First-principles data

formula  system  theory  remark  result
alpha-cristobalite SiO2 (101) surface, single silanol coverage 4.9 /nm²  reaction O-Hf(NEt2)3* → O-HfH(NEt2)2* + EtN=CHMe (β-hydride elimination; following O-H* + Hf(NEt2)4 → O-Hf(NEt2)3* + HNEt2; the grafted Hf is bonded to one O and one OH of the surface), 1.63 nm² supercell  HSE06-D3(BJ)//r²SCAN+rVV10  not checked against measurements; other bonds change too  reaction energy to the adsorbed products, before desorption 1.63 eV
the reaction CH3NCCH* → CH3N* + CHC* on Al-terminated RuAl(100)  -  r²SCAN+rVV10//rev-vdW-DF2  not checked against measurements  ΔE of reaction with adsorbates at infinite separation 0.82 eV
surface reaction CH3NH2(ads) → CH3NH(ads) + H(ads) on C49-TiSi2(021) with Si termination (lattice parameters a < c < b)  -  r²SCAN+rVV10//rev-vdW-DF2  not checked against measurements  ΔE of reaction with adsorbates at infinite separation -1.03 eV
bare tungsten(110)  reaction [C6H5N]H* + HfCp2Cl2 → [C6H5N]Hf(C5H5)2Cl* + HCl (HfCp2Cl2 = dichlorobis(cyclopentadienyl)hafnium) at a full inhibitor layer of aniline (bound by aniline → C6H6N* + ½ H2; 2.0 per nm²), surface cell area 1.48 nm²  r²SCAN+rVV10  not checked against measurements  adsorbed-product state energy with respect to the isolated reactants -0.17 eV; ΔEr for non-interacting reactants going to non-interacting products 0.16 eV
MoO2F2* + Si* → MoO2F* + SiF* on Mo(110)  -  rev-vdW-DF2  this method puts whole depositions too far uphill  ΔE of reaction with adsorbates at infinite separation -0.48 eV
SiHI2* ⟶ SiHI* + I* at the Si-terminated (011) facet of IrSi (lattice constants b < a < c)  -  RPBE//rev-vdW-DF2  not checked against measurements  ΔE of reaction with adsorbates at infinite separation -0.53 eV
H-covered Ru(0001) (1 ML, fcc sites)  reaction MoO2Cl2 → MoOCl2* + O*, surface cell area 1.01 nm²  rev-vdW-DF2//r²SCAN+rVV10  not checked against measurements  annealed-surface reaction energy, separated reactants to adsorbed products 0.45 eV
reaction Ti(Cp)* → Ti* + (Cp)* on Si-terminated TiSi(210) (axes b < c < a)  -  RPBE//rev-vdW-DF2  this method puts whole depositions too far uphill  ΔE of reaction with adsorbates at infinite separation 1.68 eV
MoOCl4(a) → MoCl4(a) + O(a) on the Si-terminated (110) face of Mo3Si  -  r²SCAN+rVV10//rev-vdW-DF2  this method puts whole depositions too far uphill  ΔE of reaction with adsorbates at infinite separation -0.05 eV
amorphous Si3N4 with 4.3 NH2 and 4.3 NH per nm², carrying the product of N-H* + Ru(EtCp)(dmpd) → N-Ru(EtCp)* + Hdmpd  reaction Ru(EtCp)* + H2 → RuH* + EtCpH, 1.16 nm² cell  ωB97M-V//r²SCAN+rVV10  not checked against measurements; its edge-sharing tetrahedra may be unusually reactive; one patch of a glass that a learned potential made; the precursor's own reaction is doubtful; the reference surface relaxed to a lower form; the slab has a lower form; the surface rearranged as it relaxed  adsorbed-product state energy with respect to the isolated reactants 0.60 eV; ΔEr for non-interacting reactants going to non-interacting products 2.99 eV; byproduct desorption energy, E_des 2.38 eV
hydrogenated a-Si containing 10 atomic percent hydrogen (represented by H12Si108)  reaction Si-H + H2 → Si-H + H2 of one molecule with one Si-H bond, at one 1.49 Å bond picked as typical, with the attacked Si bonded to 1 H and 3 Si, and the leaving H to 1 Si  PBE0-D3(BJ) on r²SCAN+rVV10 geometries  the same calculation in r2SCAN+rVV10 missed its lab check on reaction energies; a learned potential made the glass; some cells of the glass have a lower form; an exchange, so it measures only a rearrangement of the glass  E_products − E_reactants (free molecule and empty glass as reactants, byproduct removed to the gas phase) 0.00 eV
hydrogen-terminated 4H-SiC(0001) surface with one H bonded to each topmost Si  reaction RuO4 → RuO3(H)* + O(H)* (in which its Ru-O bond parts, with what it took from the surface in brackets), surface cell area 0.98 nm²  rev-vdW-DF2//r²SCAN+rVV10  not checked against measurements; a structure isn't fully relaxed; on the hexagonally stacked one of this polytype's two terraces  adsorbed-product state energy with respect to the isolated reactants -4.13 eV
the reaction SiCl2I* → SiClI* + Cl* on Si-terminated NbSi2(10-12)  -  r²SCAN+rVV10//rev-vdW-DF2  not checked against measurements  ΔE of reaction with adsorbates at infinite separation -0.40 eV
dissociation of adsorbed C2H2 into 2 adsorbed CH on Ir(211)  -  optB88-vdW//rev-vdW-DF2  not checked against measurements  ΔE of reaction with adsorbates at infinite separation -0.19 eV
reaction cyclo[CCHCHCHCH]* → cyclo[CCCHCHCH]* + H* on Al/Sc-terminated Al3Sc(111) precovered with 13.8 Al per nm²  supercell area of 1.16 nm²  RPBE//rev-vdW-DF2  not checked against measurements; the surface itself rearranges; an adsorbed state may be short-lived  ΔE of reaction with adsorbates at infinite separation 0.35 eV
the reaction Ta(NH)F3* → TaNF3* + H* on N-terminated ε-TaN(10-11)  -  r²SCAN+rVV10//rev-vdW-DF2  this method puts whole depositions too far uphill  ΔE of reaction with adsorbates at infinite separation -0.84 eV